InGaSSe (space group P3m1), sheet, 4 layers
functional: HSE06+D3
remark: doubtful
electron affinity (EA): 4.35 eV

RuCoSrGe$_{2}$ (space group I-4m2), (100) face, 8.2 Å thin film
functional: r2SCAN+rVV10
electron affinity (EA): 4.03 eV

HgAg$_{2}$GeSe$_{2}$Te$_{2}$ (space group Fmm2), (110) face, 15.3 Å thin film
functional: HSE06
electron affinity (EA): 4.29 eV

AgLaSrSe$_{3}$ (space group P2$_{1}$/m), (100) face, 7.6 Å thin film
functional: r2SCAN
electron affinity (EA): 3.46 eV

Rb$_{2}$Te$_{5}$ (space group C2/m), (001) face, 5.1 Å thin film
functional: vdW-DF2
electron affinity (EA): 2.97 eV

ScSeCl, neutral missing Sc atom in a sheet, 36 atoms per supercell
functional: LDA
remark: doubtful
electron affinity (EA): 6.70 eV

AlLiO$_{2}$ (space group I4$_{1}$/amd), (110) face, 8.2 Å thin film
functional: LAK
electron affinity (EA): 1.76 eV

Y2SSe2 (space group Immm), (010) surface, 8.4 Å film
functional: HSE06
electron affinity (EA): 3.62 eV

CuKH$_{2}$ (space group C2/m), (110) face, 12.5 Å thin film
functional: HSE06
electron affinity (EA): 1.18 eV

AgNiSe$_{3}$ (space group C2/m), (010) face, 5.8 Å thin film
functional: HSE06
remark: doubtful
electron affinity (EA): 5.32 eV

ZnTl$_{2}$F$_{4}$ (space group I4/mmm), (100) face, 6.2 Å thin film
functional: LDA
electron affinity (EA): 3.38 eV

Ca$_{2}$AsI (space group R-3m), (11-20) face, 6.5 Å thin film
functional: r2SCAN+rVV10
electron affinity (EA): 2.67 eV

BSe, sheet
functional: r2SCAN
electron affinity (EA): 2.64 eV

Bi$_{2}$MgSr$_{2}$ (space group Cmc2$_{1}$), (110) face, 9.4 Å thin film
functional: HISS
electron affinity (EA): 2.40 eV

SnAuSb$_{2}$ (space group I-42d), (110) face, 9.0 Å thin film
functional: PBEsol+D3(BJ)
electron affinity (EA): 4.50 eV

RuBa$_{2}$O$_{2}$Se$_{2}$ (space group C2/m), (010) face, 4.0 Å thin film
functional: HSE12s
electron affinity (EA): 3.01 eV